First-principles data

With r²SCAN+rVV10, we obtain for a Si atom (bonded to 4 Cl) of intact adsorbed SiCl4 on bare RuAl(110) (coverage 1.00 per nm²) (remark: at best metastable, as a reacted form is lower) a Si-Cl bond length (min) of 2.01 Å, a max. Si-Cl bond distance of 2.05 Å and a z − z(top heavy atom of the adsorbate-free surface) of 3.6 Å.
With r²SCAN+rVV10, we obtain for a Si atom (in Cl3Si; bonded to 3 Cl, and to Ni of the surface) of reacted SiCl4 (split into Cl3Si (on Al and Ni) and Cl (on Al and Ni)) on bare NiAl(110) (coverage 1.08 per nm²) (remark: other products may be lower) a Si-Cl bond length (min) of 2.07 Å, a max. Si-Cl bond distance of 2.17 Å, a Si–Ni(surf) bond length of 2.18 Å and a z − z(top heavy atom of the adsorbate-free surface) of 2.1 Å.
Calculations on a Si atom (in Cl3Si; bonded to 3 Cl, and to Cu of the surface) of reacted SiCl4 (split into Cl3Si (on Cu) and Cl (on Cu)) on Cu(111) (clean surface) (θ = 1.14 nm⁻²) with r²SCAN+rVV10 (remark: other products may be lower) yield a Si-Cl bond length (min) of 2.07 Å, a max. Si-Cl bond distance of 2.13 Å, a Si–Cu(surf) bond length of 2.22 Å and a z − z(top heavy atom of the adsorbate-free surface) of 2.1 Å.
With r²SCAN+rVV10, we obtain for a Si atom (bonded to 3 Cl and Si) of intact adsorbed Si2Cl6 on amorphous Al2O3 with 7.2 OH per nm² (coverage 0.90 per nm²) (remark: one small patch, and a learned potential made the glass; the surface is metastable, as it has a lower form; a bond of the surface opens) a Si-Cl bond length (min) of 2.03 Å, a max. Si-Cl bond distance of 2.08 Å, a d_Si-Si of 2.37 Å and a z − z(top heavy atom of the adsorbate-free surface) of 1.4 Å.